Calculated properties

compound; case; theory; remark; initial-state O 1s binding-energy shift (relative to its element's mean in the defect-free film) [eV]; initial-state O 1s binding-energy shift (relative to the same atom without the defect) [eV]
a-InGaZnO (In:Ga:Zn = 3:2:1); "O atom (bonded to 2 In and 1 Ga; 3.67 Å from the defect) at interstitial H (charge -1; as H on metal; nearest metals In at 1.8 Å, Ga at 2.0 Å, Zn at 2.0 Å, Ga at 2.8 Å and Ga at 3.1 Å)"; DFT (r2SCAN); "not checked against measurements; a learned potential made the glass; usually not the lowest form at this charge; without the cell's charged background, about 0.2 eV higher per unit of positive charge; with the core hole its sign may differ"; 0.12; 0.24
amorphous In-Zn mixed oxide with a molar In-to-Zn ratio of 2:1; "O atom (bonded to 3 In and 1 Zn; 2.74 Å from the defect) at an O vacancy with one H 2.5 Å away (charge -1; as H on metal; the missing O was bonded to 4 In; the metals nearest to the vacant site are In at 1.6 Å, In at 1.9 Å, In at 2.4 Å, In at 2.6 Å and Zn at 3.6 Å)"; DFT (r2SCAN); "not checked against measurements; a learned potential made the glass; it may ionize in a larger cell; metals trap two of the electrons, and in HSE06 such forms are almost never as stable as charge +1; without the cell's charged background, about 0.2 eV higher per unit of positive charge; with the core hole its sign may differ"; 0.03; -0.47
amorphous In-Ga mixed oxide with a molar In-to-Ga ratio of 1:1; "O atom (bonded to 3 In and 1 Ga; 3.67 Å from the defect) at an O vacancy holding one H (charge -1; as H on metal; the missing O was bonded to 3 In and 1 Ga; nearest metals Ga at 1.7 Å, In at 2.0 Å, In at 2.4 Å, In at 2.7 Å and In at 2.9 Å)"; DFT (r2SCAN); "not checked against measurements; a learned potential made the glass; the structure isn't a minimum in HSE06; it may ionize in a larger cell; metals trap two of the electrons, and in HSE06 such forms are almost never as stable as charge +1; without the cell's charged background, about 0.2 eV higher per unit of positive charge; with the core hole its sign may differ"; -0.24; 0.03
a-InGaZnO4 at a low density of 5.53 g/cm³; "O atom (bonded to 3 Ga; to 4 Ga without the defect; 2.17 Å from the defect) at an O vacancy with one H 4.3 Å away (charge +1; as H on metal; the missing O was bonded to 3 Ga and 1 Zn; the metals nearest to the vacant site are Ga at 2.1 Å, Zn at 2.2 Å, Ga at 2.4 Å, Ga at 2.5 Å and Ga at 3.1 Å)"; DFT (r2SCAN); "not checked against measurements; a learned potential made the glass; the structure isn't a minimum in HSE06; without the cell's charged background, about 0.2 eV higher per unit of positive charge; with the core hole its sign may differ"; 0.89; 0.49